GGA-PBEsol run on ilmenite-type ZnSnO3 (R-3) finished: a-axis lattice constant = 5.302 Å, c = 14.02 Å, density = 6.778 g/cm^3, avg. NN distance rNN = 2.031 Å, minimum interatomic distance = 2.028 Å; vs observed: a = 5.284, c = 14.091 Å (ilmenite, powder X-ray diffraction)